Calculated properties

Within LDA, a (010) slab of SScSe in P-1 (9.6 Å film) (remark: doubtful: it includes the strain energy of another functional's geometry) is found to have a surface energy per unit area of 0.47 J m⁻².
Within r2SCAN, a (100) slab of β-BiFeO3 in Pnma (5.5 Å film) (remark: not the ground state) is found to have a surface energy per unit area of 0.61 J m⁻².
Within BEEF-vdW, a (100) slab of Cu3Ge2Sr in C2/m (21.3 Å film) (remark: doubtful: it includes the strain energy of another functional's geometry) is found to have a surface energy per unit area of 0.95 J m⁻².
A (001) slab of Ba3Ge4Zn2 in C2/m (8.9 Å film) was studied in PBEsol, where its surface energy per unit area equals 0.74 J m⁻².